Simulation summary

DFT-r2SCAN gives AcN3Zn3 (P63/m) a mean Bader effective charge Q_B of Zn of 0.94 e, a mean Bader effective charge Q_B of Ac of 2.03 e and a mean Bader effective charge Q_B of N of -1.62 e. DFT-r2SCAN predicts that TlCuScS3 (P21/m) has a volume of 22.6 Å³/atom. r²SCAN+rVV10 predicts that Ag6Br5Cl (P3m1) has an energy above the convex hull of 77 meV atom⁻¹, a cohesive energy per atom of 2.71 eV atom⁻¹ and a mass per unit volume of 5.64 g/cm³. DFT-r2SCAN predicts that Ca2Pt4Si3Sn (P-4m2) (remark: metallic, and in good metals electrons carry most of the heat) has a B/G ratio of 3.68, a v_l of 4.31 km/s, a transverse sound velocity of 1.92 km/s, a mean sound velocity v_m of 2.17 km/s, a Debye temperature T_D of 244 K and a theoretical minimum κ_L of 0.65 W/(m·K). DFT-r2SCAN predicts that BaIn5La4 (P4/mmm) has a V_zz(Ba) of -6.19 ×10²¹ V/m², a Ba quadrupolar asymmetry parameter η_Q of 0.00, a magnitude of e²qQ/h at the Ba site of 35.3 MHz and a maximum barium nuclear quadrupole resonance (NQR) frequency of 17.7 MHz. r²SCAN+rVV10 predicts that Cs2PaAt6 (Fm-3m) has an energy above the convex hull of 0.0 meV atom⁻¹, a mass per unit volume of 6.50 g/cm³ and a heat of formation with spin-orbit effects included of -1.146 eV atom⁻¹. r²SCAN+SOC predicts that Ba3ClInSe4 (I4/mcm) has a valence-band split-off energy of 0.40 eV, a SOC-induced valence-band spin splitting of 0.00 meV, an α (VB spin splitting) of 0.00 eV Å, a spin splitting Δ_CB of 0.00 meV and a linear spin-splitting coefficient of the conduction band of 0.00 eV Å. r²SCAN+rVV10 shifted to the HSE06 gap predicts that C8H6N2O5W (P-1) has a n (λ = 589 nm, E at 29° to b) of 1.96, a n (λ = 589 nm, E at 15° to c) of 2.20 and an index of refraction at 589 nm along a principal axis tilted 34° from a of 2.30. DFT-r2SCAN predicts that F6PuRh (R-3) has a magnitude of the Pu spin magnetic moment with spin-orbit coupling of 4.16 μ_B and a total spin magnetization with SOC of 4.86 μB per formula unit. DFT-HSE06 gives Br2Cl2K2Mn (Immm) a maximum absolute site-projected moment within Mn spheres of 4.44 μ_B. DFT-r2SCAN gives Sr2RuPt3Ge4 (P-4m2) a formation energy per atom of -0.79 eV atom⁻¹. r²SCAN+U gives Mn5In3O12 (P1) a nearest-neighbour bond length d(Mn–O) of 1.92 Å and a nearest-neighbour bond length d(In–O) of 2.12 Å. DFT-r2SCAN predicts that Al2Y3Zn (P-3m1) has a nearest-neighbour bond length d(Y–Al) of 3.09 Å and a nearest-neighbour bond length d(Y–Zn) of 3.09 Å. DFT-r2SCAN gives CaNi2Sc2 (P4/mbm) an absorption cross section per unit volume of a small sphere in water from 400 to 700 nm of 19 μm²/μm³ and an absorption cross section per unit volume of a small sphere in water from 700 to 1350 nm of 7.6 μm²/μm³. DFT-r2SCAN predicts that GeO6PdSb (C2/c) has a K_0 of 175 GPa. DFT-r2SCAN predicts that SrRhSn (C2/m) has a ρλ product along the least favorable axis of 93.2 ×10⁻¹⁶ Ω m². r²SCAN+rVV10 gives AgCsMnTe3 (P21/m) a theoretical band gap E_g of 0.00 eV. DFT-r2SCAN gives LiZnAlF6 (P-31c) a shear elastic modulus of 30.0 GPa, a modulus of elasticity in tension of 76.9 GPa, a Poisson coefficient of 0.28, a mass per unit volume of 3.73 g/cm³, a bulk modulus (K) of 54.6 GPa and an A^U of 0.86. DFT-r2SCAN predicts that tin-119 Mössbauer spectra of LaNi5Sn (P63/mmc) has a Sn isomer shift relative to CaSnO3 or SnO2 of 1.65 mm/s, a nuclear quadrupole splitting of Sn of 0.89 mm/s, a V_zz(Sn) of -10.8 ×10²¹ V/m² and a Sn quadrupolar asymmetry parameter η_Q of 0.00. DFT-r2SCAN gives InMg5Sr6 (Cmmm) an average atomic basin volume of strontium from Bader analysis of 24.9 Å3, an average atomic basin volume of magnesium from Bader analysis of 45.8 Å3 and an average atomic basin volume of indium from Bader analysis of 55.6 Å3. r²SCAN+SOC predicts that C4H8ClCuOS (P21/c) has a SOC-induced valence-band spin splitting of 0.00 meV, an α (VB spin splitting) of 0.00 eV Å, a spin splitting Δ_CB of 0.00 meV and a linear spin-splitting coefficient of the conduction band of 0.00 eV Å. r²SCAN+U predicts that Cl7Cs4U (C2/m) has a uranium site moment of 2.69 μ_B. r²SCAN+rVV10 gives PrRb3Tb2Te6 (C2/m) a Rb 4p orbital occupancy per atom of 6.0, a Rb 4p-band center vs. VBM (occupied states) of -11.11 eV, a Pr 5d orbital occupancy per atom of 1.9, a Tb 5d orbital occupancy per atom of 1.8, a Te 5s orbital occupancy per atom of 1.7 and a Te 5s-band center vs. VBM (occupied states) of -9.98 eV. DFT-r2SCAN gives Ga2NiPt8 (C2/m) a volume of 14.8 Å³/atom.